1. Li2TaNbO6 (space group R3), +2% biaxial strain in the (0001) plane: GGA-PBEsol harmonic average of the effective mass of holes over crystal directions 2.157 m_e, ΔE vs. the undeformed cell 5.101 meV/atom, mean biaxial stress (tension positive) 4.205 GPa
2. cubic Cs₃Sb (space group No. 225), -2% uniaxial strain along [110]: PBE+rVV10L (remark: doubtful) harmonic average of the effective mass of holes over crystal directions 0.686 m_e
3. YSc₆InN₈ (space group No. 65), +3% biaxial strain in the (001) plane: vdW-DF-cx harmonic average of the effective mass of holes over crystal directions 0.368 m_e, ΔE vs. the undeformed cell 27.83 meV/atom, mean biaxial stress (tension positive) 11.87 GPa
4. Zr3Ti2O10 (space group C2/m): GGA-PBEsol harmonic average of the effective mass of holes over crystal directions 0.951 m_e